Computed values

[DFT (PBE)] La2Cr7Ni in I41md: total magnetic moment per atom = 0.0 μB/atom
[RPBE] Sr2ZrRuO6 in C2/m, +3% uniaxial strain along [100]: total magnetic moment per atom = 0.2 μB/atom